First-principles data

compound, system, functional, remark, "defect segregation energy, E_seg, from the NiAl bulk to the boundary (negative for attraction) [eV]"
diffusion of F interstitials along the Σ3 (112) symmetric tilt boundary with [11̄0] tilt axis in CsCl-type NiAl, -, DFT (r2SCAN), not checked against measurements, -0.85
diffusion of the Al vacancy along the coincidence interface of NiAl(110) with O-terminated α-quartz SiO2(0001), "matched at 15:8 surface cells, rotated by 30°, SiO2 strained by 2.9% and 0.8%", DFT (r2SCAN), this method missed its lab check; an idealized interface, -1.34